First-principles data

formula, space group, method, remark, volume [Å³/atom]
Y-Co-Pt compound Y₃Co₇Pt₂, R-3m, HSE06, doubtful, 17
Cs2N3Cl, P4/mbm, SevenNet-0 (machine-learned potential), -, 28